First-principles data

When Mg1 O12 Sc6 Si1 in No. 148 is calculated with r²SCAN, the formation energy from the elements is -3.62 eV per atom.
When AgCd4O4 in I4/m is calculated with GGA-PBEsol, the formation energy from the elements is -0.75 eV per atom.
We ran r2SCAN+rVV10 on WFeSi in F-43m and found that its formation energy from the elements is -0.16 eV per atom.
We ran r2SCAN+U on La1 O6 Sr1 Ta1 V1 in No. 7 and found that its formation energy from the elements is -3.32 eV per atom.
When Ca1 Mo2 O7 in No. 4 is calculated with HSE, the formation energy from the elements is -2.23 eV per atom.
When Ba1 O4 Tl2 in No. 11 is calculated with r2SCANh, the formation energy from the elements is -1.39 eV per atom.
We ran r²SCAN on Li2NdAgBi in P4/nmm and found that its formation energy from the elements is -0.57 eV per atom.
We ran r2SCAN+U on Mg2 Ni3 O6 in No. 5 and found that its formation energy from the elements is -1.73 eV per atom.